Computed values

BaMgAg<sub>2</sub>In in #119 was studied in AM05, where its DOS near E<sub>F</sub> (about ±0.2 eV) equals 0.583 states/eV per atom. Within DFT-r2SCAN, NiCu2Pt in P4/mmm is found to have a DOS near E<sub>F</sub> (about ±0.2 eV) of 1.077 states/eV per atom, an average band velocity magnitude at E<sub>F</sub> of 3.062 10⁵ m/s, a free-carrier plasma energy averaged over all directions of 6.122 eV, an unscreened plasma energy in the basal plane of 6.485 eV, an unscreened plasma frequency along c of 5.322 eV and an orientationally averaged ρλ figure of merit of 7.089 10⁻¹⁶ Ω m². InRh2NiC in P4/mmm was studied in vdW-DF-cx, where its DOS near E<sub>F</sub> (about ±0.2 eV) equals 0.692 states/eV per atom. Within vdW-DF3-opt2, Ni<sub>3</sub>InC in #221 is found to have a DOS near E<sub>F</sub> (about ±0.2 eV) of 0.450 states/eV per atom.